DFT results

We ran r²SCAN on a Ga atom (bonded to 4 O; 3.71 Å from the defect) at an O vacancy holding one H (charge +1; as H on metal; the missing O was bonded to 1 In and 2 Zn; nearest metals Zn at 1.8 Å, In at 2.2 Å, Zn at 2.9 Å, Ga at 3.1 Å and Ga at 3.2 Å) in amorphous InGaZnO4 of low density (5.24 g/cm³) (remark: not checked against measurements; a learned potential made the glass; without the cell's charged background, about 0.2 eV higher per unit of positive charge; with the core hole its sign may differ) and found that its initial-state chemical shift of the Ga 1s binding energy from its mean in the defect-free film is 0.51 eV and its initial-state Ga 1s core-level shift (CLS) from the same atom's binding energy in the pristine structure is 0.09 eV.
When a Ga atom (bonded to 4 O; to 5 O without the defect; 3.67 Å from the defect) at interstitial H (charge +1; as a hydroxyl; nearest metals In at 2.5 Å, In at 2.8 Å, In at 2.9 Å, In at 3.1 Å and In at 3.1 Å) in amorphous 3:1:1 indium-gallium-zinc oxide is calculated with r²SCAN (remark: not checked against measurements; a learned potential made the glass; without the cell's charged background, about 0.2 eV higher per unit of positive charge; with the core hole its sign may differ), the initial-state chemical shift of the Ga 1s binding energy from its mean in the defect-free film is 0.12 eV and the initial-state Ga 1s core-level shift (CLS) from the same atom's binding energy in the pristine structure is 0.35 eV.
We ran r²SCAN on a Ga atom (bonded to 4 O; 3.08 Å from the defect) at interstitial H (charge -1; as a hydroxyl; nearest metals Ga at 2.4 Å, In at 2.6 Å, Zn at 2.9 Å, Ga at 3.1 Å and Ga at 3.3 Å) in amorphous 1:1:2 indium-gallium-zinc oxide (remark: not checked against measurements; a learned potential made the glass; metals trap two of the electrons, and in HSE06 such forms are almost never as stable as charge +1; includes a lasting rearrangement of the glass; without the cell's charged background, about 0.2 eV higher per unit of positive charge; with the core hole its sign may differ) and found that its initial-state chemical shift of the Ga 1s binding energy from its mean in the defect-free film is 0.15 eV and its initial-state Ga 1s core-level shift (CLS) from the same atom's binding energy in the pristine structure is -0.13 eV.
We ran r²SCAN on a Ga atom (bonded to 4 O; 3.71 Å from the defect) at an O vacancy holding two H (charge +2; as one H on metal and a hydroxyl; the missing O was bonded to 2 Ga and 2 Zn; nearest metals Ga at 1.8 Å, Zn at 2.6 Å, Zn at 2.9 Å, Ga at 3.0 Å and Zn at 3.1 Å) in amorphous Ga-Zn-O with Ga:Zn = 1:1 (remark: not checked against measurements; a learned potential made the glass; without the cell's charged background, about 0.2 eV higher per unit of positive charge; with the core hole its sign may differ) and found that its initial-state chemical shift of the Ga 1s binding energy from its mean in the defect-free film is 0.30 eV and its initial-state Ga 1s core-level shift (CLS) from the same atom's binding energy in the pristine structure is -0.09 eV.
We ran r²SCAN on a Ga atom (bonded to 4 O; 3.23 Å from the defect) at interstitial H (charge -1; as H on metal; nearest metals Zn at 1.7 Å, Zn at 2.0 Å, Zn at 2.2 Å, Zn at 3.0 Å and Ga at 3.2 Å) in amorphous Ga-Zn-O with Ga:Zn = 1:5 (remark: not checked against measurements; a learned potential made the glass; usually not the lowest form at this charge; without the cell's charged background, about 0.2 eV higher per unit of positive charge; with the core hole its sign may differ) and found that its initial-state chemical shift of the Ga 1s binding energy from its mean in the defect-free film is -0.03 eV and its initial-state Ga 1s core-level shift (CLS) from the same atom's binding energy in the pristine structure is -0.03 eV.
When a Ga atom (bonded to 4 O; 2.49 Å from the defect) at an O vacancy holding two H (charge +2; as one H on metal and a hydroxyl; the missing O was bonded to 2 In, 1 Ga and 1 Zn; nearest metals In at 2.0 Å, In at 2.2 Å, Ga at 2.2 Å, Zn at 2.9 Å and Ga at 3.4 Å) in amorphous In-Ga-Zn oxide (In:Ga:Zn = 3:1:2) is calculated with r²SCAN (remark: not checked against measurements; a learned potential made the glass; without the cell's charged background, about 0.2 eV higher per unit of positive charge; with the core hole its sign may differ), the initial-state chemical shift of the Ga 1s binding energy from its mean in the defect-free film is 0.43 eV and the initial-state Ga 1s core-level shift (CLS) from the same atom's binding energy in the pristine structure is 0.30 eV.
When a Ga atom (bonded to 5 O; to 4 O without the defect; 2.59 Å from the defect) at interstitial H (charge -1; as a hydroxyl; nearest metals Ga at 2.3 Å, In at 2.4 Å, Ga at 2.6 Å, Zn at 2.6 Å and In at 2.6 Å) in amorphous In-Ga-Zn oxide (In:Ga:Zn = 1:2:1) is calculated with r²SCAN (remark: not checked against measurements; a learned potential made the glass; metals trap two of the electrons, and in HSE06 such forms are almost never as stable as charge +1; includes a lasting rearrangement of the glass; without the cell's charged background, about 0.2 eV higher per unit of positive charge; with the core hole its sign may differ), the initial-state chemical shift of the Ga 1s binding energy from its mean in the defect-free film is 0.12 eV and the initial-state Ga 1s core-level shift (CLS) from the same atom's binding energy in the pristine structure is 0.12 eV.
We ran r²SCAN on a Ga atom (bonded to 4 O; 2.46 Å from the defect) at interstitial H (charge +1; as a hydroxyl; nearest metals Ga at 2.4 Å, Ga at 2.5 Å, Ga at 2.8 Å, Ga at 3.3 Å and Ga at 3.3 Å) in amorphous Ga2O3 (a-Ga2O3) (remark: not checked against measurements; a learned potential made the glass; includes a lasting rearrangement of the glass; without the cell's charged background, about 0.2 eV higher per unit of positive charge; with the core hole its sign may differ) and found that its initial-state chemical shift of the Ga 1s binding energy from its mean in the defect-free film is 0.19 eV and its initial-state Ga 1s core-level shift (CLS) from the same atom's binding energy in the pristine structure is 0.39 eV.
When a Ga atom (bonded to 4 O; 3.49 Å from the defect) at an O vacancy holding one H (charge -1; as H on metal; the missing O was bonded to 1 In and 2 Ga; nearest metals Ga at 1.5 Å, Ga at 1.7 Å, In at 2.7 Å, Zn at 3.1 Å and In at 3.5 Å) in amorphous In-Ga-Zn oxide (In:Ga:Zn = 1:3:2) is calculated with r²SCAN (remark: not checked against measurements; a learned potential made the glass; metals trap two of the electrons, and in HSE06 such forms are almost never as stable as charge +1; without the cell's charged background, about 0.2 eV higher per unit of positive charge; with the core hole its sign may differ), the initial-state chemical shift of the Ga 1s binding energy from its mean in the defect-free film is -0.10 eV and the initial-state Ga 1s core-level shift (CLS) from the same atom's binding energy in the pristine structure is -0.24 eV.
When a Ga atom (neighbours O at 1.82, 1.87, 1.92 and 1.96 Å; nearest metal Ga at 3.03 Å; 2.44 Å from the defect) at an O vacancy (charge +2; the missing O was bonded to 3 Ga; nearest metals Ga at 2.0 Å, Ga at 2.2 Å, Ga at 2.4 Å, Zn at 3.1 Å and Ga at 3.1 Å) in amorphous Ga-Zn-O with Ga:Zn = 2:1 is calculated with r²SCAN (remark: not checked against measurements; a learned potential made the glass; without the cell's charged background, about 0.2 eV higher per unit of positive charge; with the core hole its sign may differ), the initial-state chemical shift of the Ga 1s binding energy from its mean in the defect-free film is 1.13 eV and the initial-state Ga 1s core-level shift (CLS) from the same atom's binding energy in the pristine structure is 0.83 eV.
When a Ga atom (bonded to 4 O; 3.93 Å from the defect) at interstitial H (charge +1; as a hydroxyl; nearest metals Ga at 2.5 Å, Zn at 2.6 Å, In at 2.8 Å, In at 2.8 Å and In at 3.0 Å) in amorphous 2:2:1 indium-gallium-zinc oxide is calculated with r²SCAN (remark: not checked against measurements; a learned potential made the glass; without the cell's charged background, about 0.2 eV higher per unit of positive charge; with the core hole its sign may differ), the initial-state chemical shift of the Ga 1s binding energy from its mean in the defect-free film is 0.20 eV and the initial-state Ga 1s core-level shift (CLS) from the same atom's binding energy in the pristine structure is 0.10 eV.
When a Ga atom (bonded to 4 O; 3.61 Å from the defect) at an O vacancy holding one H (charge +1; as H on metal; the missing O was bonded to 3 Ga; nearest metals Ga at 2.0 Å, Ga at 2.2 Å, Ga at 2.7 Å, Ga at 3.0 Å and Ga at 3.3 Å) in amorphous In-Ga oxide (In:Ga = 1:5) is calculated with r²SCAN (remark: not checked against measurements; a learned potential made the glass; includes a lasting rearrangement of the glass; without the cell's charged background, about 0.2 eV higher per unit of positive charge; with the core hole its sign may differ), the initial-state chemical shift of the Ga 1s binding energy from its mean in the defect-free film is 0.15 eV and the initial-state Ga 1s core-level shift (CLS) from the same atom's binding energy in the pristine structure is 0.22 eV.